DFT results

HSE06 on r2SCAN geometries gives an O atom (bonded to 3 In; 2.91 Å from the defect) at an O vacancy (charge 0; the missing O was bonded to 2 In, 1 Ga and 1 Zn; nearest metals Ga at 1.6 Å, In at 1.9 Å, Zn at 2.0 Å, In at 2.3 Å and In at 3.6 Å) in a-InGaZnO₄ model prepared by cooling at 270 K/ps (remark: such values missed their lab check; a learned potential made the glass) a NQCC C_Q for ¹⁷O of 3.92 MHz.

HSE06 on r2SCAN geometries predicts that an O atom (bonded to 2 In, 1 Ga and 1 Zn; 3.47 Å from the defect) at an O vacancy (charge 0; the missing O was bonded to 2 In and 2 Zn; nearest metals Zn at 1.6 Å, In at 1.9 Å, In at 2.2 Å, Zn at 2.4 Å and In at 3.5 Å) in amorphous In-Ga-Zn oxide (In:Ga:Zn = 2:1:1) (remark: such values missed their lab check; a learned potential made the glass) has a NQCC C_Q for ¹⁷O of -3.67 MHz.

r2SCAN predicts that an O atom (bonded to 2 In and 1 Ga; 3.54 Å from the defect) at an O vacancy (charge 0; the missing O was bonded to 1 In and 2 Ga; nearest metals Ga at 2.0 Å, In at 2.1 Å, Ga at 2.3 Å, In at 2.4 Å and In at 3.2 Å) in amorphous In-Ga oxide (In:Ga = 2:1) (remark: such values missed their lab check; a learned potential made the glass) has a NQCC C_Q for ¹⁷O of 5.28 MHz and a η (EFG) of 0.46.

r2SCAN gives an O atom (bonded to 2 In, 1 Ga and 1 Zn; 3.00 Å from the defect) at an O vacancy holding two H (charge +2; as one H on metal and a hydroxyl; the missing O was bonded to 3 In and 1 Ga; nearest metals Ga at 1.8 Å, In at 2.3 Å, In at 2.5 Å, In at 2.5 Å and Ga at 3.6 Å) in non-crystalline In–Ga–Zn oxide with [In]:[Ga]:[Zn] = 2:1:2 (remark: such values missed their lab check; a learned potential made the glass) a NQCC C_Q for ¹⁷O of 2.56 MHz and a η (EFG) of 0.44.

HSE06 on r2SCAN geometries gives an O atom (bonded to 1 Ga and 3 Zn; 2.90 Å from the defect) at an O vacancy holding one H (charge -1; as H on metal; the missing O was bonded to 4 Zn; nearest metals Zn at 1.9 Å, Zn at 2.1 Å, Zn at 2.1 Å, Zn at 2.8 Å and Zn at 3.0 Å) in non-crystalline In–Ga–Zn oxide with [In]:[Ga]:[Zn] = 1:1:4 (remark: such values missed their lab check; a learned potential made the glass; it may ionize in a larger cell; metals trap two of the electrons, and in HSE06 such forms are almost never as stable as charge +1) a NQCC C_Q for ¹⁷O of 2.39 MHz.

HSE06 on r2SCAN geometries gives an O atom (bonded to 3 Ga at 1.81 to 1.89 Å) in Ga₂O₃ (amorphous) (melt-quench model no. 1, without defects) (remark: such values missed their lab check; a learned potential made the glass) a NQCC C_Q for ¹⁷O of 5.07 MHz.

LAK on r2SCAN geometries gives an O atom (bonded to 1 In and 2 Ga; 2.89 Å from the defect) at interstitial H (charge -1; as H on metal; nearest metals Ga at 1.5 Å, Zn at 2.6 Å, Ga at 3.0 Å, Ga at 3.0 Å and Ga at 3.1 Å) in non-crystalline In–Ga–Zn oxide with [In]:[Ga]:[Zn] = 1:3:2 (remark: such values missed their lab check; a learned potential made the glass; usually not the lowest form at this charge) a NQCC C_Q for ¹⁷O of 4.47 MHz.